First-principles data

r2SCAN+SOC gives the (11-20) surface plane of Ti4C2AsP (space group #187) (4.7 Å thick) a workfunction of 4.1 eV. HSE12 predicts that the (10-10) surface plane of Zr4CN3 (space group #164) (13.8 Å thick) has a workfunction of 3.1 eV. r2SCAN gives the (0001) surface plane of Sm-type metallic lithium (7.4 Å thick) a workfunction of 3.4 eV. In experiments on Li (bcc, Im-3m), the work function is 2.93 eV (298 K). BEEF-vdW predicts that the (110) surface plane of Ti2MnFe (space group #225) (4.1 Å thick) (remark: doubtful) has a workfunction of 4.4 eV. HSE06 predicts that a (100)-oriented slab of Hf5C4N (slab thickness ca. 11 Å, Miller indices {310} in the underlying cubic lattice, Si substitution at the outermost C positions) (remark: doubtful) has a workfunction of 4.9 eV. r2SCAN gives the (001) surface plane of V10Mo (space group #12) (11.2 Å thick) a workfunction of 3.9 eV. optB88-vdW predicts that the (101) surface of Zr4IrPt (space group P4/mcc) (6.3 Å film) has a workfunction of 3.4 eV. r2SCAN predicts that the (110) surface plane of Ir3PtAl4 (space group #123) (8.2 Å thick) has a workfunction of 5.1 eV. GAM gives a (010)-oriented slab of Ni3AsS (slab thickness of about 13 Å, indexed in the ordered cell, S atoms nearest the surface replaced with Se) a workfunction of 4.5 eV. HSE06 gives the (11-20) surface plane of ScHf2Zr4 (space group #166) (4.8 Å thick) a workfunction of 3.1 eV. PBEsol gives the (11-20) surface of UPt2Sn (space group P63/mmc) (10.3 Å film) a workfunction of 3.9 eV. rVV10 predicts that a free-standing 2D crystal of Pd2Te2SeS (space group #156) (3-layer-thick film) (remark: doubtful) has a workfunction of 6.1 eV. SOGGA predicts that the (001) surface plane of diindium selenide (space group #63) (9.0 Å thick) has a workfunction of 3.9 eV. HSE06 predicts that the (110) surface plane of MgYAuAg (space group #216) (9.7 Å thick) has a workfunction of 3.3 eV. HSE06 predicts that the (100) surface of AgCu9 (space group Cmmm) (7.3 Å film) has a workfunction of 4.2 eV. TASK gives the (11-20) surface plane of InSbSe2 (space group #166) (14.6 Å thick) (remark: doubtful) a workfunction of 3.7 eV.